{"formula": "amorphous InGaZnO4 (a-InGaZnO4)", "case": "In atom (bonded to 5 O at 2.06 to 2.51 Å), no defects, quench #4", "xc": "r2SCAN", "remark": "such values missed their lab check, which had only other elements; a learned potential made the glass", "¹¹⁵In quadrupolar coupling constant C_Q [MHz]": 292, "asymmetry parameter of the nuclear quadrupole interaction": 0.30}